Calculations on an O atom (in C4H12NO3Si; bonded to H and O; donating an H bond to O) of the adsorbed product of the step O-SiMe2(NMe2)* + O3 → O-SiMe(NMe2)(CH2-OOOH)* (earlier: SiMe2(NMe2)2 binds at O-H and loses NMe2 as HNMe2) on α-cristobalite SiO2(101) with 4.9 single silanols per nm² (coverage 0.61 per nm²) with r2SCAN on r2SCAN+rVV10 geometries (remark: the product may have lower forms; less sure, as electrons probably drifted into a level that the hole pulls down) yield a Bader charge of O (with the core hole, counting its charge) of -0.39 e and an adsorbate's gain of Bader electrons with the core hole (which overstates the charge transfer) of 0.08.